r²SCAN + harmonic transition-state theory run on an N dangling bond (backed by two Si) near the interface of Si2N2O on Si(001), 4.6 Å into the amorphous Si2N2O from interface 1, total charge 0, reaction: N-H → bare N + H on a nearby anion (remark: one path at one site in one model; only H's modes are counted; no tunnelling; not checked against measurements) finished: forward kinetic isotope effect, kH/kD, at 125 °C = 3.4, forward kinetic isotope effect, kH/kD, at 400 °C = 2.3, ratio of reverse rate constants for H and D, kr(H)/kr(D), at 125 °C = 3.7, ratio of reverse rate constants for H and D, kr(H)/kr(D), at 400 °C = 2.3